Calculated properties

Q: What does DFT (PBE) give for Mn3VIn2B4 (Cm)?
A: The net magnetic moment μ is 0.29 μB/atom.